Computed values

According to r2SCAN molecular dynamics, the recoil ejection of HfF from the surface of amorphous HfO2 with 6.7 OH per nm², then modified (OH replaced by F: 0.8 per nm²) (kick along the outward normal to the group HfF as a whole, which has 6 Hf-O bonds to the surface and whose Hf lies 1.67 Å below the highest atom, 1.19 nm² cell at 0 K, one trajectory after a recoil of 15.4 eV, the departing fragment being the kicked atoms with any ligands that hung on them, less any that have broken away) (remark: may be off, as the trajectory didn't conserve energy well; a learned potential made the glass) has a kinetic energy of the departing fragment along the surface normal at t = 13.3 fs of 13.57 eV, a kinetic energy of the departing fragment along the surface normal at t = 28.3 fs of 10.64 eV, a kinetic energy of the departing fragment along the surface normal at t = 44.8 fs of 8.08 eV, a kinetic energy of the departing fragment along the surface normal at t = 64.3 fs of 7.19 eV, a kinetic energy of the departing fragment along the surface normal at t = 82.3 fs of 5.99 eV and a kinetic energy of the departing fragment along the surface normal at t = 107.8 fs of 2.87 eV.

According to PBEsol ΔSCF on r2SCAN+rVV10 geometries, an O atom (in C2H3O2; bonded to C, and to Zn of the surface; one of 2 alike) of reacted acetic acid (split into C2H3O2 (on Zn) and H (on O)) on bare wurtzite ZnO(10-10) (coverage 0.75 per nm²) (remark: not checked against measurements; other products may be lower) has an O 1s BE shift (reference: O attached to C in AcOH vapor) of -1.21 eV.